DFT results

- rock salt AlN with In on 50% of the cation sites, stress-free, one quasi-random Al24In24N48 cell: LDA (remark: the same calculation in r2SCAN+rVV10 missed its lab check) relative energy (wurtzite phase = 0) 490.8 meV per formula unit